{"compound": "GaAlO3", "space_group": "R3m", "system": "+0.8% biaxial strain in the (11-20) plane", "method": "TASK", "m_h* (harmonic average over directions) [mₑ]": 0.782}
{"compound": "Li2PbO2", "space_group": "P2_12_12_1, No. 19", "method": "DFT (PBEsol)", "calculated density [g/cc]": 6.327, "avg. NN distance r_NN [Å]": 1.974, "length of lattice vector a [Å]": 5.268, "lattice constant b [Å]": 5.936, "lattice parameter c [Å]": 8.497, "avg. NN distance at the Li site (4 neighbors) [Å]": 2.066}
{"compound": "ordered In0.75Ga0.25Se", "space_group": "P3m1, No. 156", "system": "-2% biaxial strain in the (10-10) plane", "method": "PBE+D3(BJ)", "remark": "doubtful: the gap is so narrow that the bands may be inverted", "m_h* (harmonic average over directions) [mₑ]": 0.076}
{"compound": "ReSSe", "space_group": "P-3m1, No. 164", "method": "optB88-vdW", "formation energy [eV per atom]": -0.24}